DFT results

r²SCAN+rVV10 gives the reaction Al-N + H2 → Al-H + H-N of one molecule with one Al-N bond in amorphous Al3O3N (at one 1.93 Å bond picked for a low product, with the attacked Al bonded to 2 O and 2 N, and the leaving N to 4 Al at angles of 100°, 107° and 107° to the bond, at the transition state) (remark: a learned potential made the glass; other bonds change too) a net atomic charge on the attacked Al (Bader) of 2.45 e, a Bader charge on the leaving N atom of -2.15 e, a partial charge (Bader) on the attacking H of the molecule of -0.34 e and a Bader effective charge of the H atom that undergoes transfer of 0.08 e.
r²SCAN+rVV10 gives the reaction Al-O + HF → Al-F + H-O of one molecule with one Al-O bond in amorphous MgAl2O4 (at one 1.76 Å bond picked for a low transition state, with the attacked Al bonded to 4 O, and the leaving O to 2 Al and 1 Mg at angles of 109° and 151° to the bond, before the molecule comes) (remark: a learned potential made the glass) a net atomic charge on the attacked Al (Bader) of 2.48 e and a Bader charge on the leaving O atom of -1.66 e.